DFT results

Compound	Symmetry	Case	Functional	DOS within ~0.4 eV of E_F [states/eV per atom]
Y4SiPTe2	P2/m, No. 10	neutral Te antisite on the Si site, supercell of 32 atoms	r²SCAN	0.318
YRu2Ga2C	P4/mmm	Ag substituting for Ru, 1 in 8	r²SCAN+rVV10	0.436